First-principles data

formula  space group  case  functional  remark  substitution energy E$_{sub}$ [eV]
BaSc2ZrO6  Pmn21  Pb substituting for Ba, 1 in 4  r2SCAN+rVV10  doubtful: it includes the strain energy of another functional's geometry  3.98
CaPd$_{4}$Ge$_{2}$  #136  $\mathrm{Au_{Pd}}$ center, 1 in 16  r2SCAN+rVV10  -  0.59